formula & symmetry & functional & electron effective mass [m_e] \\
\hline
TlSbO2 & P4mm, no. 99 & PBEsol+D3(BJ) & 0.23 \\